First-principles data

Crystal & Case & Theory & Remark & Result \\
\hline
monoclinic-phase HfO2 (-111), bare prior to replacing O with 2 F (0.8 per square nanometre) & recoil ejection of HfF2 from the surface, HfF2 (bridging ligands included) given a 21.24 eV kick normal to and out of the surface, 5 Hf-O and 3 F-Hf bonds to the surface, Hf lying 1.23 Å below the top atom, 1.31 nm² lateral cell, 0 K, one MD run, desorbing fragment = kicked atoms with retained ligands, minus any fragments that broke loose & r2SCAN molecular dynamics & - & drag-back force on the escaping fragment at 129.7 fs 6.56 eV/Å; drag-back force on the escaping fragment at 171.08 fs 4.04 eV/Å; drag-back force on the escaping fragment at 222.78 fs 0.63 eV/Å \\
clean Al(111) surface after addition of 10.9 Br/nm² & recoil ejection of AlBr2 from the surface, one trajectory at 0 K in a 0.83 nm² cell, AlBr2 recoiling as a unit along the outward normal with 1.834 eV, with 2 Al-Br bonds to the surface and Al 2.06 Å under the highest atom, departing fragment: kicked atoms with clinging ligands, less any broken away & r2SCAN molecular dynamics & may be off, as the trajectory didn't conserve energy well & drag-back force on the escaping fragment at 39.03 fs 1.50 eV/Å; drag-back force on the escaping fragment at 89.67 fs 1.44 eV/Å; drag-back force on the escaping fragment at 179.27 fs 1.00 eV/Å; drag-back force on the escaping fragment at 522.1 fs 0.21 eV/Å; drag-back force on the escaping fragment at 1133.74 fs -0.23 eV/Å; drag-back force on the escaping fragment at 1285.68 fs 0.20 eV/Å \\